Formula	System	Functional	Remark	⁶⁷Zn NQCC (C_Q) [MHz]
amorphous InGaZnO4 quenched at 270 K/ps	Zn atom (bonded to 4 O; 2.52 Å from the defect) at interstitial H (charge -1; as H on metal; nearest metals Ga at 1.6 Å, Zn at 2.5 Å, Zn at 2.8 Å, Ga at 3.1 Å and Ga at 3.2 Å)	LAK on r2SCAN geometries	such values missed their lab check; a learned potential made the glass; usually not the lowest form at this charge	27.4